First-principles data

Formula & System & Theory & Remark & Impurity segregation energy with respect to the substitutional position in bulk Cu (negative = attractive) [eV] \\
\hline
grain-boundary Ni in fcc Cu (Σ19 symmetric tilt, (331) plane, [1-10] axis) & substituting for Cu 3.3 Å from the boundary plane, one solute atom per 1.11 nm² & DFT (r2SCAN) & this method missed its lab check & 0.03 \\